Computed values

DFT-LDA gives N6Nb5Zr (R32) a D(E) averaged from about 0.4 eV below to about 0.4 eV above EF of 0.317 states/eV per atom.
DFT (PBEsol) gives Hg4SiGe3Te4 (P3m1) (-2.25% biaxial strain in the (0001) plane) a D(E) averaged from about 0.4 eV below to about 0.4 eV above EF of 0.327 states/eV per atom and a half-trace of the in-plane stress tensor (compression negative) of -1.108 GPa.
HSE06 hybrid DFT gives Pd2PtZn (Pmmm) a D(E) averaged from about 0.4 eV below to about 0.4 eV above EF of 0.584 states/eV per atom.
r2SCAN meta-GGA predicts that Al2Mo3V6Zn (Immm) has a D(E) averaged from about 0.4 eV below to about 0.4 eV above EF of 0.981 states/eV per atom.
SG4 gives C3MoN3Ti5 (P3m1) a D(E) averaged from about 0.4 eV below to about 0.4 eV above EF of 0.351 states/eV per atom.
HSE06 hybrid DFT predicts that Ga3Hf2N3Zr4 (P1) has a D(E) averaged from about 0.4 eV below to about 0.4 eV above EF of 0.300 states/eV per atom and an alloy formation enthalpy from the R3m parent compounds Hf2GaN and Zr2GaN of -1.868 meV atom⁻¹.
optB88-vdW gives Ti3GaN (Pm-3m) a D(E) averaged from about 0.4 eV below to about 0.4 eV above EF of 1.115 states/eV per atom.
r2SCAN meta-GGA predicts that S8SnV2W (Pmm2) has a D(E) averaged from about 0.4 eV below to about 0.4 eV above EF of 0.361 states/eV per atom, a spin polarization near the Fermi level of 12.56 % and a maximum local spin moment of 1.207 μB.
r2SCAN meta-GGA gives HfNi2Sc (Cmmm) a D(E) averaged from about 0.4 eV below to about 0.4 eV above EF of 0.757 states/eV per atom and a maximum zone-centre phonon frequency ω_max of the modelled cell of 238.2 cm⁻¹.
DFT (PBEsol) gives SrMgScPt2 (F222) a D(E) averaged from about 0.4 eV below to about 0.4 eV above EF of 0.502 states/eV per atom.
HSE06 hybrid DFT predicts that Ta2Co3Ru3 (Fmmm) has a D(E) averaged from about 0.4 eV below to about 0.4 eV above EF of 0.630 states/eV per atom, a G_VRH of 145.8 GPa, a Young's modulus E in the Hill approximation of 374.4 GPa, a maximum zone-centre phonon frequency ω_max of the modelled cell of 285.9 cm⁻¹, an alloy formation enthalpy from the Pm-3m parent compounds TaCo3 and TaRu3 of 36.66 meV atom⁻¹ and a Poisson's ratio from the Hill-averaged bulk and shear moduli of 0.284.
HSE06+D3(BJ) predicts that W2Ti2S7Se (P3m1) (-1.5% biaxial strain in the (0001) plane) has a D(E) averaged from about 0.4 eV below to about 0.4 eV above EF of 0.136 states/eV per atom, a strain energy Es of 7.205 meV atom⁻¹ and a half-trace of the in-plane stress tensor (compression negative) of -4.490 GPa.
HSE06 hybrid DFT predicts that AsBiHf4Sb2Ti4 (Amm2) has a D(E) averaged from about 0.4 eV below to about 0.4 eV above EF of 0.458 states/eV per atom.
DFT-LDA gives Co3PtSi8 (Pm-3m) a D(E) averaged from about 0.4 eV below to about 0.4 eV above EF of 0.307 states/eV per atom.
DFT (PBEsol) gives ZrAgAl (Amm2) (remark: doubtful: it relaxed to a cell whose proportions differ from the given one's by over 8%) a D(E) averaged from about 0.4 eV below to about 0.4 eV above EF of 0.675 states/eV per atom.
AM05 gives Mo9Nb2W (Immm) a D(E) averaged from about 0.4 eV below to about 0.4 eV above EF of 0.566 states/eV per atom.
r2SCAN meta-GGA gives Ni7PdSi4 (I-42m) a D(E) averaged from about 0.4 eV below to about 0.4 eV above EF of 0.462 states/eV per atom, a G_VRH of 59.14 GPa, a Young's modulus E in the Hill approximation of 160.2 GPa, an elastic stiffness coefficient c11 of 278.8 GPa, an elastic stiffness coefficient c12 of 108.4 GPa and an elastic stiffness coefficient c13 of 164.8 GPa.
r2SCAN meta-GGA predicts that Co2NiRuSi8 (P4/mmm) (+2% (001) biaxial strain) has a D(E) averaged from about 0.4 eV below to about 0.4 eV above EF of 0.347 states/eV per atom and a half-trace of the in-plane stress tensor (compression negative) of 2.544 GPa.
DFT-LDA gives SnSi7C2Ge6 (Imm2) a D(E) averaged from about 0.4 eV below to about 0.4 eV above EF of 0.197 states/eV per atom.
rVV10 predicts that S8SnTa2W (P3m1) (lattice fixed to that of Ta2WSnSe8) has a D(E) averaged from about 0.4 eV below to about 0.4 eV above EF of 0.405 states/eV per atom.
WC gives Hf4GeSi (I422) a D(E) averaged from about 0.4 eV below to about 0.4 eV above EF of 0.486 states/eV per atom.
HISS predicts that Ta2PdRu5Si4 (I4/mmm) has a D(E) averaged from about 0.4 eV below to about 0.4 eV above EF of 0.292 states/eV per atom.
r2SCAN meta-GGA predicts that HfZrPt4Ni2 (I4/mmm) has a D(E) averaged from about 0.4 eV below to about 0.4 eV above EF of 0.308 states/eV per atom, a maximum zone-centre phonon frequency ω_max of the modelled cell of 215.8 cm⁻¹ and an alloy formation enthalpy from the P4/mmm parent compounds HfPt2Ni and ZrPt2Ni of 0.885 meV atom⁻¹.
HSE06 hybrid DFT gives Nb4VCrC2N4 (Cm) (+1.5% biaxial strain in the (100) plane) a D(E) averaged from about 0.4 eV below to about 0.4 eV above EF of 0.258 states/eV per atom, a strain energy Es of 10.22 meV atom⁻¹ and a half-trace of the in-plane stress tensor (compression negative) of 10.66 GPa.
WC predicts that LaAgMg3In2 (P-4m2) has a D(E) averaged from about 0.4 eV below to about 0.4 eV above EF of 0.477 states/eV per atom and an alloy formation enthalpy from the P4/mmm parent compounds LaAgIn5 and LaAgMg5 of -96.32 meV atom⁻¹.
DFT (PBEsol) gives Gd3OTi (P-4m2) (remark: doubtful) a D(E) averaged from about 0.4 eV below to about 0.4 eV above EF of 1.151 states/eV per atom, a G_VRH of 42.89 GPa, a Young's modulus E in the Hill approximation of 108.4 GPa, an elastic stiffness coefficient c11 of 119.8 GPa, an elastic stiffness coefficient c12 of 49.41 GPa and an elastic stiffness coefficient c13 of 55.08 GPa.
vdW-DF3-opt1 gives As2BeSr2 (Cmc21) a D(E) averaged from about 0.4 eV below to about 0.4 eV above EF of 0.089 states/eV per atom.
DFT (PBEsol) predicts that Ca2Se3Y (C2/m) has a D(E) averaged from about 0.4 eV below to about 0.4 eV above EF of 0.299 states/eV per atom and a maximum zone-centre phonon frequency ω_max of the modelled cell of 223.6 cm⁻¹.
r2SCAN meta-GGA gives AgCo8Pd (C2/m) a D(E) averaged from about 0.4 eV below to about 0.4 eV above EF of 0.824 states/eV per atom, a spin polarization near the Fermi level of -69.26 %, a maximum zone-centre phonon frequency ω_max of the modelled cell of 262.9 cm⁻¹ and a maximum local spin moment of 2.048 μB.
DFT-LDA gives Ga3InPSb3 (R3m) a D(E) averaged from about 0.4 eV below to about 0.4 eV above EF of 0.061 states/eV per atom.
HISS predicts that Au2InMgZr8 (I4/mmm) has a D(E) averaged from about 0.4 eV below to about 0.4 eV above EF of 0.509 states/eV per atom.
r2SCAN meta-GGA gives CuLa2Mg3 (Pmm2) a D(E) averaged from about 0.4 eV below to about 0.4 eV above EF of 0.793 states/eV per atom and a maximum zone-centre phonon frequency ω_max of the modelled cell of 266.4 cm⁻¹.